Computed values

lithium lead iodide (Li₂PbI₄) (space group Imma) | PET-OMat-S (machine-learned potential) (remark: without LO-TO splitting) | highest-frequency Γ mode without LO–TO splitting: 243 cm⁻¹